First-principles data

bare anatase TiO2(101), reaction Ti* + Hacac(g) → Ti(acac)* + H* (on O) at a top Ti atom (originally bonded to 5 O), 1.55 nm² cell | HSE06-D3(BJ)//r2SCAN+rVV10 (remark: not checked against measurements) | ΔE_uptake of the ligand -1.49 eV
fluorine-terminated m-HfO2(-111) with a F surface density of 18.3 nm⁻², reaction HfCl* + F* + SiCl4(g) → HfCl2* + SiFCl3(g) at a top Hf atom (originally bonded to already come out onto the surface, 6.3 Å from its site, and has 6 F), reconstructed surface, 1.31 nm² cell | RPBE//r2SCAN+rVV10 (remark: not checked against measurements; the surface has many rebuilt forms, and lower ones may exist; the surface is metastable, as it has a lower form) | ΔE_uptake of the ligand -0.15 eV
non-crystalline Al2O3 with 7.2 F atoms per square nanometre, reaction Al* + F* + C2H6(g) → Al(C2H5)* + HF(g) at a top Al atom (originally bonded to 2 O and 2 F), 1.11 nm² slab cell | rev-vdW-DF2//r2SCAN+rVV10 (remark: not checked against measurements; one patch of a glass that a learned potential made; the surface is metastable, as it has a lower form) | ΔE_uptake of the ligand 1.84 eV
(0001) LaF3, reaction LaCl2* + F* + HCl(g) → LaCl3* + HF(g) at a top La atom (originally bonded to 9 F), 1.33 nm² slab cell | RPBE//r2SCAN+rVV10 (remark: not checked against measurements) | ΔE_uptake of the ligand 0.10 eV
amorphous HfOF2, reaction Hf(hfac)3* + F* + Hhfac(g) → Hf(hfac)4* + HF(g) at a top Hf atom (originally bonded to 6 F), 1.39 nm² cell | HSE06-D3(BJ)//r2SCAN+rVV10 (remark: not checked against measurements; a state may be metastable; crowded by its periodic images; one site of one small amorphous model) | ΔE_uptake of the ligand 0.70 eV
HfF4(100), reaction Hf(NMe2)3* + F* + Ga(NMe2)3(g) → Hf(NMe2)4* + GaF(NMe2)2(g) at a top Hf atom (originally bonded to 6 F), 1.52 nm² cell | r2SCAN+rVV10 (remark: not checked against measurements; a state may be metastable) | ΔE_uptake of the ligand 0.17 eV
α-AlF3(01-12) at its fivefold site, reaction Al(acac)2* + F* + Hacac(g) → Al(acac)3* + HF(g) at a top Al atom (originally bonded to 5 F), 1.92 nm² cell | r2SCAN+rVV10 (remark: not checked against measurements; a state may be metastable) | ΔE_uptake of the ligand 1.48 eV
bare wurtzite ZnO(10-10), reaction ZnCl2(NMe3)* + NMe3(g) → ZnCl2(NMe3)2* at a top Zn atom (originally bonded to 3 O), 1.34 nm² cell | ωB97M-V//r2SCAN+rVV10 (remark: not checked against measurements; a state may be metastable) | ΔE_uptake of the ligand -0.65 eV
amorphous-state ZrF4, reaction Zr* + F* + SiCl4(g) → ZrCl* + SiFCl3(g) at a top Zr atom (originally bonded to 6 F), 1.39 nm² slab cell | r2SCAN+rVV10 (remark: not checked against measurements; one site of one small amorphous model) | ΔE_uptake of the ligand -0.29 eV
m-HfO2(-111), clean surface, reaction Hf(SCH3)3* + CH3SH(g) → Hf(SCH3)4* + H* (on O) at a top Hf atom (originally bonded to 6 O), 1.31 nm² slab cell | HSE06-D3(BJ)//r2SCAN+rVV10 (remark: not checked against measurements; a state may be metastable; the last uptake includes an O atom's return to its site) | ΔE_uptake of the ligand -0.76 eV
fivefold site on the (100) surface of ScF3, reaction ScCl2* + F* + HCl(g) → ScCl3* + HF(g) at a top Sc atom (originally bonded to 5 F), 1.62 nm² slab cell | RPBE//r2SCAN+rVV10 (remark: not checked against measurements; a state may be metastable) | ΔE_uptake of the ligand 0.83 eV
fivefold site on the (01-12) surface of GaF3, reaction Ga* + F* + SiCl4(g) → GaCl* + SiFCl3(g) at a top Ga atom (originally bonded to 5 F), 2.01 nm² slab cell | r2SCAN+rVV10 (remark: not checked against measurements; a state may be metastable) | ΔE_uptake of the ligand -0.59 eV
(100) HfF4, reaction Hf(CF3COO)* + F* + CF3COOH(g) → Hf(CF3COO)2* + HF(g) at a top Hf atom (originally bonded to 6 F), 1.52 nm² slab cell | ωB97M-V//r2SCAN+rVV10 (remark: not checked against measurements) | ΔE_uptake of the ligand -0.59 eV
fluorinated bixbyite In2O3(111) with 3.4 F/nm², reaction In(Me2amd)2* + F* + H(Me2amd)(g) → In(Me2amd)3* + HF(g) (Me2amd = N,N'-dimethylacetamidinate) at a top In atom (originally bonded to 3 O and 3 F), 1.78 nm² slab cell | rev-vdW-DF2//r2SCAN+rVV10 (remark: not checked against measurements; a state may be metastable) | ΔE_uptake of the ligand 1.46 eV
clean Y2O3(111) surface of the bixbyite phase, reaction YCl3* + NH3(g) → YCl3(NH3)* at a top Y atom (originally bonded to 5 O), 1.94 nm² slab cell | ωB97M-V//r2SCAN+rVV10 (remark: not checked against measurements; a state may be metastable) | ΔE_uptake of the ligand 0.03 eV
(10-14) NiCl2, reaction Ni* + NH3(g) → Ni(NH3)* at a top Ni atom (originally bonded to 5 Cl), 1.44 nm² slab cell | ωB97M-V//r2SCAN+rVV10 (remark: not checked against measurements) | ΔE_uptake of the ligand -1.24 eV
MgCl2(10-14), reaction Mg(CH3)* + Cl* + CH4(g) → Mg(CH3)2* + HCl(g) at a top Mg atom (originally bonded to 5 Cl), 1.56 nm² cell | rev-vdW-DF2//r2SCAN+rVV10 (remark: not checked against measurements) | ΔE_uptake of the ligand 2.80 eV
(010) YF3, reaction Y* + NH3(g) → Y(NH3)* at a top Y atom (originally bonded to 8 F), 1.66 nm² slab cell | RPBE//r2SCAN+rVV10 (remark: not checked against measurements) | ΔE_uptake of the ligand -0.56 eV
Co(0001) + adatom, reaction CoCl2* + PMe3(g) → CoCl2(PMe3)* at the added Co atom (originally bonded to 3 Co), 1.31 nm² slab cell | RPBE//r2SCAN+rVV10 (remark: not checked against measurements; a state may be metastable) | ΔE_uptake of the ligand -0.91 eV
fluorine-terminated m-ZrO2(-111) with a F surface density of 18.0 nm⁻², reaction Zr* + F* + HI(g) → ZrI* + HF(g) at a top Zr atom (originally bonded to already come out onto the surface, 6.4 Å from its site, and has 6 F), reconstructed surface, 1.33 nm² cell | ωB97M-V//r2SCAN+rVV10 (remark: not checked against measurements; the surface has many rebuilt forms, and lower ones may exist; the surface is metastable, as it has a lower form) | ΔE_uptake of the ligand 0.36 eV
bare MgO(100), reaction Mg(HCOO)* + HCOOH(g) → Mg(HCOO)2* + H* (on O) at a top Mg atom (originally bonded to 5 O), 1.41 nm² cell | ωB97M-V//r2SCAN+rVV10 (remark: not checked against measurements; a state may be metastable) | ΔE_uptake of the ligand -0.84 eV
(110) ZnF2, reaction Zn* + F* + CH3OH(g) → Zn(OCH3)* + HF(g) at a top Zn atom (originally bonded to 5 F), 1.65 nm² slab cell | rev-vdW-DF2//r2SCAN+rVV10 (remark: not checked against measurements) | ΔE_uptake of the ligand -0.06 eV
(001) SnF4, reaction SnCl* + F* + HCl(g) → SnCl2* + HF(g) at a top Sn atom (originally bonded to 6 F), 1.65 nm² slab cell | HSE06-D3(BJ)//r2SCAN+rVV10 (remark: not checked against measurements; a state may be metastable) | ΔE_uptake of the ligand 0.26 eV
amorphous-state AlOF, reaction AlBr2* + F* + HBr(g) → AlBr3* + HF(g) at a top Al atom (originally bonded to 4 F and 2 O), reconstructed surface, 1.39 nm² cell | ωB97M-V//r2SCAN+rVV10 (remark: not checked against measurements; a state may be metastable; one site of one small amorphous model) | ΔE_uptake of the ligand 0.92 eV